First-principles data

Crystal  Symmetry  Method  Energy above this phase of the most stable alternative polymorph from a structure search [meV atom⁻¹]
triclinic (PH2F2)(BF4)  P1  a search for other structures (r2SCAN+rVV10, from learned potentials' guesses)  -33
LuCu3O3  Im-3  a search for other structures (r2SCANh, from learned potentials' guesses)  -38